Computed values

HfTi2C3 (space group P-3m1)
functional: PET-MAD-S 1.6 (machine-learned potential)
min. optical phonon freq. at Γ (imag. as negative): 117.5 cm⁻¹

InAlAsSb (space group P2221)
functional: MACE-MPA-0 (machine-learned potential)
min. optical phonon freq. at Γ (imag. as negative): 39.55 cm⁻¹

cubic RhSi2 (space group Fm-3m, No. 225)
functional: HSE06
min. optical phonon freq. at Γ (imag. as negative): 281.6 cm⁻¹

YTiB4 (space group Immm)
functional: SevenNet-0 (machine-learned potential)
min. optical phonon freq. at Γ (imag. as negative): 186.2 cm⁻¹

trigonal ScInN2 (space group P3m1, No. 156), at 4 gigapascals
functional: r2SCAN
min. optical phonon freq. at Γ (imag. as negative): 128.1 cm⁻¹
isotropic average of the lattice thermal conductivity tensor at 300 K: 63.30 W/m-K
κ_L perpendicular to c at 300 K: 70.66 W/m-K
lattice thermal conductivity κ_L along c at 300 K: 48.58 W/m-K
average κ_L at 300 K (isotopically pure): 63.60 W/m-K

Heusler MnNi2Sb (space group Fm-3m, No. 225)
functional: SevenNet-0 (machine-learned potential)
min. optical phonon freq. at Γ (imag. as negative): 98.10 cm⁻¹

MgO (space group Fm-3m), +4.5% shear strain between [001] and [110]
functional: r2SCAN
min. optical phonon freq. at Γ (imag. as negative): 396.0 cm⁻¹

tetragonal YNb2Ru3 (space group P4/mmm, No. 123)
functional: PET-OMat-S (machine-learned potential)
min. optical phonon freq. at Γ (imag. as negative): 69.64 cm⁻¹

B2 PdAl (space group Pm-3m, No. 221), shear strain of +2.25% between the [110] and [001] directions
functional: MEAM (force field)
min. optical phonon freq. at Γ (imag. as negative): 245.2 cm⁻¹

rhombohedral CaSr2Br6 (space group R-3m, No. 166)
functional: r²SCAN+rVV10
min. optical phonon freq. at Γ (imag. as negative): 18.21 cm⁻¹

cubic TiCoCuIn (space group F-43m, No. 216)
functional: HSE06
min. optical phonon freq. at Γ (imag. as negative): 99.31 cm⁻¹

Cs2WO2S2 (space group C2/c)
functional: PBEsol
min. optical phonon freq. at Γ (imag. as negative): 24.31 cm⁻¹
average high-frequency dielectric constant: 3.336
isotropically averaged refractive index n(λ → ∞): 1.827

monoclinic CsRbH4N2 (space group Pm, No. 6), biaxially strained by -3% in the (001) plane
functional: r2SCAN
min. optical phonon freq. at Γ (imag. as negative): 40.70 cm⁻¹
average high-frequency dielectric constant: 2.734
isotropically averaged refractive index n(λ → ∞): 1.653

tetragonal Pb2SnGeP4 (space group I-4, No. 82)
functional: PET-MAD-S 1.6 (machine-learned potential)
min. optical phonon freq. at Γ (imag. as negative): 34.37 cm⁻¹

tetragonal ZnNi2AuN (space group P4/mmm, No. 123), lattice parameters set to MgNi2AuN values
functional: PBEsol
min. optical phonon freq. at Γ (imag. as negative): 43.77 cm⁻¹

cubic KSrP (space group F-43m, No. 216)
functional: r2SCAN
min. optical phonon freq. at Γ (imag. as negative): 132.9 cm⁻¹
isotropic average of the lattice thermal conductivity tensor at 300 K: 4.467 W/m-K
average κ_L at 300 K (isotopically pure): 4.490 W/m-K